Computed values

## hexagonal Ba3Sr3Sb2N2 (P6_3/mmc), Li_Sr
DD-RSH-CAM results
(2+/−) charge transition level above the VBM: 0.42 eV
(2+/−) charge transition level below the CBM: 1.01 eV

## 4H-SiC, (F_i–Cl_C) defect complex
HSE results
remark: at or just beyond a band edge in HSE06
(−/2−) charge transition level above the VBM: 3.19 eV
(−/2−) charge transition level below the CBM: -0.05 eV

## cubic Nb3Sb2Te5 (I-43m), H_i
r²SCAN with HSE06 band edges results
(+/0) charge transition level above the VBM: 1.10 eV
donor ionization energy (+/0): 0.15 eV

## Na2LuMoO4(PO4) (Ibca), Mg on Lu's site
r²SCAN with HSE06 band edges results
remark: further charges may be stable
acceptor ionization energy (0/−): 2.05 eV
(0/−) charge transition level below the CBM: 3.67 eV

## rhombohedral BaZn3V2O8(OH)2 (R-3m), F_O, site 18h at 0.16 0.84 0.56
r²SCAN with HSE06 band edges results
remark: further charges may be stable; By its imaginary polar vibration the perfect crystal would distort at 0 K, and these numbers are for the undistorted form
(+/0) charge transition level above the VBM: 3.34 eV
donor ionization energy (+/0): 1.32 eV

## Cu2Ga2SeS3 (C2), S vacancy, site 4c at 0.25 0.24 0.25
r²SCAN with HSE06 band edges results
remark: further charges may be stable
acceptor ionization energy (0/−): 1.46 eV
(0/−) charge transition level below the CBM: 0.47 eV
(−/2−) charge transition level above the VBM: 1.78 eV
(−/2−) charge transition level below the CBM: 0.15 eV

## tetragonal ordered Sr0.8Ca0.2O (I4/m), La_Sr
HSE results
remark: further charges may be stable
(+/0) charge transition level above the VBM: 4.87 eV
donor ionization energy (+/0): 0.02 eV

## trigonal BiSnSbO6 (P312), W_Sb
HSE results
remark: further charges may be stable
(+/0) charge transition level above the VBM: 2.51 eV
donor ionization energy (+/0): 0.94 eV
acceptor ionization energy (0/−): 3.12 eV
(0/−) charge transition level below the CBM: 0.33 eV

## orthorhombic Y2S3 (yttrium sulfide) (Pnma), Vac_S, site 4c at 0.27 0.25 0.19
DD-RSH-CAM results
remark: further charges may be stable
(2+/+) charge transition level above the VBM: 1.57 eV
(2+/+) charge transition level below the CBM: 0.09 eV
(+/0) charge transition level above the VBM: 1.64 eV
donor ionization energy (+/0): 0.02 eV

## tetragonal Ag2HgI4 (silver mercury iodide) (P-42m), Vac_Hg
r²SCAN+rVV10 with HSE06 band edges results
remark: further charges may be stable
(−/2−) charge transition level above the VBM: 1.31 eV
(−/2−) charge transition level below the CBM: 0.72 eV

## BeZnSn2As4 (I-4), As vacancy
r²SCAN with HSE06 band edges results
(+/0) charge transition level above the VBM: 0.19 eV
donor ionization energy (+/0): 0.96 eV
acceptor ionization energy (0/−): 0.54 eV
(0/−) charge transition level below the CBM: 0.61 eV

## gamma-Si3N4 (Fd-3m), Ti_Si, site 8a at 0.12 0.12 0.12
r²SCAN with HSE06 band edges results
acceptor ionization energy (0/−): 4.32 eV
(0/−) charge transition level below the CBM: 0.43 eV

## α-CuAlCl4, Cl_i
r²SCAN with HSE06 band edges results
remark: further charges may be stable
acceptor ionization energy (0/−): 2.09 eV
(0/−) charge transition level below the CBM: 2.40 eV

## BaGe2 (Pnma), Ge vacancy, site 4c at 0.42 0.25 0.59
HSE results
(2+/+) charge transition level above the VBM: 0.12 eV
(2+/+) charge transition level below the CBM: 0.87 eV
(+/0) charge transition level above the VBM: 0.41 eV
donor ionization energy (+/0): 0.58 eV
acceptor ionization energy (0/−): 0.88 eV
(0/−) charge transition level below the CBM: 0.11 eV

## wurtzite GaN (P63mc), S on N's site next to a vacancy of Ga
r²SCAN results
remark: S_N–v_Ga can rearrange into a lower defect
(+/0) charge transition level above the VBM: 0.63 eV
acceptor ionization energy (0/−): 1.00 eV
(−/2−) charge transition level above the VBM: 1.39 eV

## tetragonal CuMg2GaSe4 (copper magnesium gallium selenide) (I-42m), Al_Mg
DD-RSH-CAM results
remark: further charges may be stable
(+/0) charge transition level above the VBM: 3.01 eV
donor ionization energy (+/0): 0.03 eV

## triclinic ZnIn2Te3Se (P1), N_Te, site 1a at 0.39 0.36 0.73
HSE results
remark: further charges may be stable
acceptor ionization energy (0/−): 0.37 eV
(0/−) charge transition level below the CBM: 1.28 eV

## orthorhombic LaAlO3 (lanthanum aluminum oxide) (Cmcm), Si_Al, site 8g at 0.13 0.79 0.25
HSE results
(+/−) charge transition level above the VBM: 5.58 eV
(+/−) charge transition level below the CBM: 0.51 eV

## monoclinic ordered Hf0.5Zr0.5O2 (Pc), (Ta_Hf–Sc_Hf) defect complex, an ordered alloy
HSE results
remark: some electrons of Sc_Hf–Ta_Hf(-4) may be the host's own
(−/4−) charge transition level above the VBM: 5.21 eV
(−/4−) charge transition level below the CBM: 0.37 eV

## monoclinic K2(OH)Br (P2_1/m), F_O
r²SCAN with HSE06 band edges results
(+/−) charge transition level above the VBM: 3.69 eV
(+/−) charge transition level below the CBM: 1.48 eV

## hexagonal La3AgSiSe7 (P6_3), F_Se, site 2b at 1/3 2/3 0.24
r²SCAN with HSE06 band edges results
(+/−) charge transition level above the VBM: 1.85 eV
(+/−) charge transition level below the CBM: 0.51 eV

## trigonal Li2HfF6 (lithium hafnium fluoride) (P-31m), S_F
DD-RSH-CAM results
remark: further charges may be stable
(3+/2+) charge transition level above the VBM: 5.93 eV
(3+/2+) charge transition level below the CBM: 8.19 eV
(2+/+) charge transition level above the VBM: 5.94 eV
(2+/+) charge transition level below the CBM: 8.18 eV
(+/0) charge transition level above the VBM: 7.05 eV
donor ionization energy (+/0): 7.07 eV

## triclinic K2Au2SnS4 (potassium gold tin sulfide) (P-1), F_S, site 2i at 0.21 0.5 0.26
r²SCAN+rVV10 with HSE06 band edges results
(+/−) charge transition level above the VBM: 1.50 eV
(+/−) charge transition level below the CBM: 1.17 eV

## quartz (SiO2) (P3_221), (Vac_O–C_O) defect complex
r²SCAN results
remark: C_O–v_O(+2) has rearranged away from the named sites; the host may rearrange around C_O–v_O(+2); a lower state of C_O–v_O(+2) may be missing; C_O–v_O(+2) may not be converged; C_O–v_O(+1) has rearranged away from the named sites
(2+/+) charge transition level above the VBM: 0.24 eV

## monoclinic GeAsSe (C2/m), Vac_As
r²SCAN+rVV10 with HSE06 band edges results
(+/0) charge transition level above the VBM: 0.20 eV
donor ionization energy (+/0): 0.88 eV
acceptor ionization energy (0/−): 0.33 eV
(0/−) charge transition level below the CBM: 0.75 eV

## triclinic Sr2B5O9(OH)·H2O (P1), Vac_O, site 1a at 0.44 0.85 0.92
DD-RSH-CAM results
remark: further charges may be stable
(2+/0) charge transition level above the VBM: 5.86 eV
(2+/0) charge transition level below the CBM: 3.67 eV

## tetragonal Ag2MgSnS4 (silver magnesium tin sulfide) (P-42m), Mg_Sn
HSE results
(+/0) charge transition level above the VBM: 0.04 eV
donor ionization energy (+/0): 1.55 eV
acceptor ionization energy (0/−): 0.39 eV
(0/−) charge transition level below the CBM: 1.20 eV
(−/2−) charge transition level above the VBM: 0.76 eV
(−/2−) charge transition level below the CBM: 0.83 eV

## orthorhombic Mg2CdS3 (magnesium cadmium sulfide) (Fdd2), Mg_Cd
DD-RSH-CAM results
(2+/0) charge transition level above the VBM: 0.64 eV
(2+/0) charge transition level below the CBM: 3.83 eV

## monoclinic ZrO2 (P2_1/c), Ru_Zr
HSE results
remark: further charges may be stable
acceptor ionization energy (0/−): 2.27 eV
(0/−) charge transition level below the CBM: 2.98 eV
(−/2−) charge transition level above the VBM: 3.91 eV
(−/2−) charge transition level below the CBM: 1.35 eV
(2−/4−) charge transition level above the VBM: 4.99 eV
(2−/4−) charge transition level below the CBM: 0.27 eV

## tetragonal ordered Mg0.25Cd0.75Te (I-42m), Vac_Te
DD-RSH-CAM results
(2+/0) charge transition level above the VBM: 1.31 eV
(2+/0) charge transition level below the CBM: 1.17 eV

## tetragonal AgCd2GaSe4 (silver cadmium gallium selenide) (I-42m), Ag_Cd
DD-RSH-CAM results
remark: further charges may be stable
acceptor ionization energy (0/−): 0.48 eV
(0/−) charge transition level below the CBM: 1.45 eV

## tetragonal ordered Mg0.5Zn0.5Se (P-4m2), Zn_Se
DD-RSH-CAM results
remark: further charges may be stable
acceptor ionization energy (0/−): 3.44 eV
(0/−) charge transition level below the CBM: 0.29 eV